crystal  symmetry  theory  avg. spin mag. moment per Ni (own + induced) [μ_B]
Na2NiOsO6  P21/c  DFT-r2SCAN  1.93